We ran DFT-r2SCAN on MoPd4 in R-3m (+0.75% biaxial strain in the (0001) plane) (remark: without LO-TO splitting) and found that its maximum zone-center phonon frequency (no LO-TO splitting) is 240 cm-1.